Computed values

transition-state theory on r2SCAN+rVV10 run on OH-functionalized amorphous SiO2 at 4.1 OH/nm², etch step (*O)3SiF + MeOH(g) → (*O)2SiF(OCH3) + *OH (MeOH breaking the Si-O back bond), site: Si, initial bonds: F 1.58 Å, O 1.60 Å, O 1.61 Å, O 1.63 Å, bond broken: 1.63 Å, cell area: 1.45 nm² (remark: this method missed its lab check on barriers; one patch of a glass that a learned potential made; one site of one small amorphous model; the reference surface relaxed to a lower form; the surface is metastable, as it has a lower form) finished: log10 of the forward rate per vacant site (s⁻¹) from the gas at a reactant partial pressure of 1 Torr and 25 °C = -11.0, log10 of the forward rate per vacant site (s⁻¹) from the gas at a reactant partial pressure of 1 Torr and 250 °C = -5.8, log10 of the forward rate per vacant site (s⁻¹) from the gas at a reactant partial pressure of 1 Torr and 600 °C = -2.8, log₁₀[k(25 °C)/s⁻¹] for reaction from the adsorbed complex = -9.9, log₁₀[k(250 °C)/s⁻¹] for reaction from the adsorbed complex = -0.4, log₁₀[k(600 °C)/s⁻¹] for reaction from the adsorbed complex = 4.7
transition-state theory on RPBE//r2SCAN+rVV10 run on clean Si(001)-(2×1), reaction Si2H6(g) → Si2H5* + H* (dissociative adsorption) at neighbouring atoms of two dimers in one row (bare Ge and bare Ge), in-plane supercell area 2.36 nm² (remark: r2SCAN+rVV10 missed its lab check on barriers; a state with two lone dangling bonds may have a lower, spin-polarized form) finished: log10 of the rate in s⁻¹ per unoccupied site for gas-phase reactant at 1 Torr crossing the barrier at 400 °C = -4.3, log10 of the rate in s⁻¹ per unoccupied site for gas-phase reactant at 1 Torr crossing the barrier at 600 °C = -2.9, log10 of the rate in s⁻¹ per unoccupied site for gas-phase reactant at 1 Torr crossing the barrier at 800 °C = -2.0, log10 of the rate in s⁻¹ per unoccupied site for gas-phase reactant at 1 Torr crossing the barrier at 1000 °C = -1.4
transition-state theory on rev-vdW-DF2//r2SCAN+rVV10 run on H-covered Si(001)-2×1 with rebonded SB steps, reaction BCl3(g) + H* → BCl2* + HCl(g) (exchange with a surface group; the two bonds swap partners) at a surface Si atom that is rebonded to a step, in-plane supercell area 4.73 nm² (remark: not checked against measurements) finished: log10 of the rate in s⁻¹ per unoccupied site for gas-phase reactant at 1 Torr crossing the barrier at 400 °C = -5.6, log10 of the rate in s⁻¹ per unoccupied site for gas-phase reactant at 1 Torr crossing the barrier at 600 °C = -3.7, log10 of the rate in s⁻¹ per unoccupied site for gas-phase reactant at 1 Torr crossing the barrier at 800 °C = -2.5, log10 of the rate in s⁻¹ per unoccupied site for gas-phase reactant at 1 Torr crossing the barrier at 1000 °C = -1.6, lg(k/s⁻¹), adsorbed state → TS, at 400 °C = 3.1, lg(k/s⁻¹), adsorbed state → TS, at 600 °C = 5.2
transition-state theory on HSE06-D3(BJ)//r2SCAN+rVV10 run on clean GaN(0001)-(2×2) with Ga adatoms, reaction GeH4(g) → GeH3* + H* (dissociative adsorption; GeH3 goes to the Ga rest atom and H to the Ga adatom) at an adatom and the nearest rest atom (bare Ga and bare Ga), in-plane supercell area 1.05 nm² (remark: r2SCAN+rVV10 missed its lab check on barriers) finished: log10 of the rate in s⁻¹ per unoccupied site for gas-phase reactant at 1 Torr crossing the barrier at 700 °C = 4.0, log10 of the rate in s⁻¹ per unoccupied site for gas-phase reactant at 1 Torr crossing the barrier at 900 °C = 4.0, log10 of the rate in s⁻¹ per unoccupied site for gas-phase reactant at 1 Torr crossing the barrier at 1100 °C = 4.1, lg(k/s⁻¹), adsorbed state → TS, at 700 °C = 10.0, lg(k/s⁻¹), adsorbed state → TS, at 900 °C = 10.5, lg(k/s⁻¹), adsorbed state → TS, at 1100 °C = 10.8